Ru(Me-amd)2(CO) adsorbed on Al-terminated RuAl(100) (Me-amd: N,N'-dimethylacetamidinate) was studied in optB88-vdW//rev-vdW-DF2 (remark: the same calculation in rev-vdW-DF2 missed its lab check), where its formation energy relative to Ru(s), CH4(g), NH3(g), H2O(g) and H2(g) equals 6.36 eV.